SiO$_2$(101) (α-cristobalite, 4.9 single silanols/nm²), reaction Ga-O-H* + GaMe3 → Ga-O-GaMe2* + CH4 (next cycle's ligand exchange; following O-H* + GaMe3 → O-GaMe2* + CH4 and then O-GaMe2* + H2O → O-GaMe(OH)* + CH4 and then O-GaMe(OH)* + H2O → O-Ga(OH)2* + CH4; the grafted Ga is bonded to one O and one OH of the surface), lateral cell size 1.63 nm² by r2SCAN+rVV10 (remark: the starting surface has a lower form) -> ZPE(TS) − ZPE(adsorbed reactants) -0.11 eV, change in zero-point energy from the separated reactants to the transition state -0.06 eV, zero-point energy correction to the adsorption energy before reaction 0.05 eV, ZPE(separated products) − ZPE(separated reactants) 0.04 eV
Ge(110) surface with each topmost Ge atom bonded to one H atom, etch step (*Ge)(*GeH)GeF2 + H2O(g) → (*Ge)GeF2(OH) + *GeH2 (H2O breaking the Ge-Ge chain bond; once the site has reacted with 1 HF), 1.36 nm² slab model by r2SCAN+rVV10 -> change in zero-point energy from the adsorbed reactant to the transition state -0.09 eV, ΔE$_{ZPE}$ of the transition state vs. separated reactants -0.02 eV, ZPE correction to the reactant adsorption energy 0.07 eV, zero-point energy correction to the reaction energy relative to the separated reactants 0.01 eV
bare Si(111), with adatoms and rest atoms (2×2), etch step NF3(g) → F (on 1 Si) + NF2 (on 1 Si) (NF3 breaking its N-F bond), 1.54 nm² cell by r2SCAN+rVV10 -> ZPVE correction to the activation barrier from the adsorbed state -0.03 eV, ZPVE correction to the saddle-point energy relative to isolated reactants -0.02 eV, zero-point correction to the adsorption energy before reaction 0.01 eV, ZPE correction to the reaction energy (separated reactants → product) 0.02 eV
GaN(0001) with every outermost Ga singly capped (OH:H$_2$O = 3:1), etch step *Ga + *OH + HF(g) + HF(g) → *Ga-F + HF(g) + H2O(g) (HF turning OH into H2O, with a second HF as the proton's relay), A = 1.05 nm² per surface cell by r2SCAN+rVV10 (remark: the polar slab has an unscreened field; the saddle covers only a later part of the step; the saddle may be that of another motion; the surface is metastable, as it has a lower form) -> zero-point correction to the activation barrier (from an intermediate) 0.01 eV, ZPVE correction to the saddle-point energy relative to isolated reactants 0.18 eV
otherwise clean AlAs(110) surface, reaction C(CH3)3* → H* + CH2C(CH3)2(g) (β-hydride elimination; the group's β H atom goes to the Al atom that bore the alkyl) at two bonded surface atoms (Al-C(CH3)3 and bare As), lateral cell area of 1.36 nm² by r2SCAN+rVV10 (remark: the saddle covers only part of the step) -> change in activation barrier due to zero-point energy -0.21 eV
adsorbate-free Cu(100), reaction N2H4 → NH2* + NH2* (dissociative adsorption), lateral cell area of 1.01 nm² by r2SCAN+rVV10 -> difference in zero-point energy between the transition state and the adsorbed state -0.16 eV, ΔE$_{ZPE}$ of the TS with respect to the separated reactants -0.09 eV, zero-point energy correction to the adsorption energy before reaction 0.07 eV, ZPE correction to the reaction energy, separated reactants → product -0.04 eV
hydroxylated (0001) surface of α-Al$_2$O$_3$ with a bridging OH density of 15.3 nm⁻², reaction O-AlMe2* + N2O → O-AlMe(OMe)* + N2 (oxidant's insertion; following O-H* + AlMe3 → O-AlMe2* + CH4; the grafted Al is bonded to one O and one OH of the surface), lateral cell area of 1.37 nm² by r2SCAN+rVV10 -> difference in zero-point energy between the transition state and the adsorbed state -0.07 eV, ΔE$_{ZPE}$ of the TS with respect to the separated reactants -0.05 eV, zero-point energy correction to the adsorption energy before reaction 0.02 eV, change in zero-point energy from the separated reactants to the separated products 0.03 eV
(100) HfF$_4$ surface, ligand transfer F* + HCOOH → HCOO* + HF, which hands HCOO to a top Hf atom (originally bonded to 6 F), A = 1.52 nm² per surface cell by r2SCAN+rVV10 -> ZPVE correction to the activation barrier from the adsorbed state -0.09 eV, ZPVE correction to the saddle-point energy relative to isolated reactants -0.01 eV, zero-point correction to the adsorption energy before reaction 0.08 eV
NH$_2$/H-terminated AlN(10$\bar{1}$0) (one NH$_2$ per surface Al, one H per surface N), reaction N-H* + Ti(OiPr)4 → N-Ti(OiPr)3* + iPrOH (first ligand exchange), lateral cell size 0.93 nm² by r2SCAN+rVV10 (remark: crowded by its periodic images) -> ZPE(TS) − ZPE(adsorbed reactants) -0.09 eV, change in zero-point energy from the separated reactants to the transition state -0.08 eV
H-terminated 4H-SiC(000$\bar{1}$) (one H per surface C atom), etch step (*Si)3CH + CH3(g) → (*Si)3C• + CH4(g) (CH3• taking H), 0.98 nm² slab model by r2SCAN+rVV10 (remark: on the hexagonally stacked one of this polytype's two terraces) -> change in zero-point energy from the adsorbed reactant to the transition state -0.04 eV, ΔE$_{ZPE}$ of the transition state vs. separated reactants -0.03 eV, ZPE correction to the reactant adsorption energy 0.01 eV, ZPE(separated products) − ZPE(separated reactants) 0.11 eV
(111) CaF$_2$ surface, ligand transfer F* + Sn(acac)2 → acac* + SnF(acac), which hands acac to a top Ca atom (originally bonded to 7 F), A = 1.52 nm² per surface cell by r2SCAN+rVV10 -> ZPVE correction to the activation barrier from the adsorbed state 0.00 eV, ZPVE correction to the saddle-point energy relative to isolated reactants 0.00 eV, zero-point correction to the adsorption energy before reaction 0 eV, ΔE$_{ZPE}$ for the reaction, from isolated reactants to isolated products -0.01 eV
hydroxylated wurtzite ZnO(10-10), with 3.0 terminal OH, 3.0 bridging OH and 3.0 H2O per nm², etch step *Zn + *OH + HF(g) → *Zn-F + H2O(g) (HF turning OH into H2O), 1.34 nm² slab model by r2SCAN+rVV10 -> change in zero-point energy from the adsorbed reactant to the transition state 0.00 eV, ΔE$_{ZPE}$ of the transition state vs. separated reactants 0.06 eV, ZPE correction to the reactant adsorption energy 0.06 eV, ZPE(separated products) − ZPE(separated reactants) 0.01 eV
GaAs(110), with one OH on each top Ga and one H on each top As, reaction O-H* + AlMe3 → O-AlMe2* + CH4 (first ligand exchange), 1.35 nm² cell by r2SCAN+rVV10 -> difference in zero-point energy between the transition state and the adsorbed state -0.11 eV, ΔE$_{ZPE}$ of the TS with respect to the separated reactants -0.01 eV, zero-point energy correction to the adsorption energy before reaction 0.10 eV, change in zero-point energy from the separated reactants to the separated products 0.08 eV
adsorbate-free Co(0001), reaction W(CO)5* → W(CO)4* + CO* (further dissociation; following W(CO)6 → W(CO)5* + CO*; the grafted W is bonded to three Co of the surface), lateral cell area of 0.84 nm² by r2SCAN+rVV10 (remark: the saddle may be that of another motion) -> ZPE(TS) − ZPE(initial state of the path) -0.01 eV
otherwise clean GaSb(110) surface, reaction CH3* + H* → CH4(g) (recombinative desorption) at two bonded surface atoms (Ga-CH3 and Sb-H), lateral cell area of 1.58 nm² by r2SCAN+rVV10 -> change in activation barrier due to zero-point energy -0.05 eV, ΔZPE of reaction (to separated products) 0.06 eV
bare Al(111), reaction WCl4* → WCl3* + Cl* (further dissociation; following WCl5 → WCl4* + Cl*; the grafted W is bonded to four Al of the surface), 1.10 nm² cell by r2SCAN+rVV10 (remark: the saddle may be that of another motion) -> change in activation barrier due to zero-point energy -0.02 eV